{"formula": "Ti₂VTa₂C₅", "sg": "R-3m", "case": "+1.5% biaxial strain in the (0001) plane", "xc": "GGA-PBE", "a-axis length [Å]": 3.138, "c [Å]": 37.31, "calculated density [g/cm^3]": 8.905, "mean nearest-neighbour distance [Å]": 2.189, "minimum distance from C to its nearest neighbors [Å]": 2.148, "first-shell C bond distance (max.) [Å]": 2.233}
{"formula": "PbCaTa₂O₆", "sg": "P4/mmm", "case": "at 8 GPa", "xc": "GGA-PBEsol", "a-axis length [Å]": 3.958, "c [Å]": 7.940, "calculated density [g/cm^3]": 9.415, "mean nearest-neighbour distance [Å]": 2.131, "mean bond length between the Ta site and its 6 nearest neighbours [Å]": 1.982}